Computed values

According to HSE06@PBE, Na2FI (R-3m, rhombohedral) has a computed band gap Eg of 2.68 eV. At the DFT-PBE level, a freestanding sheet of ReSSe (remark: doubtful) shows a work function Φ of 4.06 eV. According to DFT-PBEsol, CoNi2CuAl4 (Pmmm, orthorhombic) (+1.5% [001] uniaxial strain, lateral dimensions fixed) has a mean distance to the closest neighbouring atom of 2.485 angstrom, a shortest Co nearest-neighbour distance of 2.485 angstrom and a longest center-to-vertex distance in the Co coordination polyhedron of 2.485 angstrom. At the DFT-r2SCAN level, BaH2 (Fm-3m, cubic) shows an enthalpy of formation of -0.60 eV/atom. As measured, BaH2 (Pnma) has a formation enthalpy of -40.8 kcal/mol (298 K).